{"compound": "Mn substituting for Al at the coincidence interface of Al-terminated θ-CuAl2(001) with two sheets of graphene", "system": "one solute atom per 1.08 nm², matched at 3:20 surface cells, rotated by 15°, graphene strained by 3.5% and -0.4%", "method": "RPBE+D4", "remark": "not checked against measurements; an idealized interface, with no sites tried inside the graphene; its dispersion energy is unsure; its electronic state is unsure", "segregation energy from a substitutional site in bulk CuAl2 (negative if bound) (most stable site) [eV]": 0.03}
{"compound": "W substituting on the Al site at the (211) twin interface in the θ phase CuAl2", "system": "substituting for Al 1.5 Å from the boundary plane, one solute atom per 0.74 nm²", "method": "r²SCAN", "remark": "not checked against measurements", "segregation energy from a substitutional site in bulk CuAl2 (negative if bound) [eV]": -0.33}
{"compound": "Co replacing Cu at the coincident-site interface formed by Al-terminated θ-CuAl2(001) and N-terminated WC-type TaN(0001)", "system": "one solute atom per 1.08 nm², matched at 3:15 surface cells, rotated by 15°, TaN strained by 0.1% and -3.7%", "method": "RPBE", "remark": "not checked against measurements; an idealized interface, with no sites tried inside the TaN", "segregation energy from a substitutional site in bulk CuAl2 (negative if bound) (most stable site) [eV]": 0.19}